compound & system & functional & remark & smallest of the three pseudocubic lattice parameters [Å] & middle pseudocubic lattice parameter [Å] & max(a$_{pc}$, b$_{pc}$, c$_{pc}$) [Å] \\
\hline
HfO$_2$ (polar orthorhombic Pca2₁) doped with In on 6.25% of the cation sublattice and charge-balanced by vacancies on 1.56% of O sites & Hf$_{30}$In$_2$O$_{63}$ SQS supercell, one configuration, matched to the polar phase's (001) plane at +2% biaxial strain, own lowest-energy orientation & r2SCAN & not checked against measurements & 4.986 & 5.140 & 5.353 \\